Computed values

crystal  case  theory  remark  thermochemical threshold energy at 0 K [eV]
gas-phase dissociative electron attachment e⁻ + Cu(CNMe) → Cu⁻ + CNMe  CNMe: methyl isocyanide  r2SCAN-D4//ωB97X-D3(BJ)  not checked against measurements  -0.11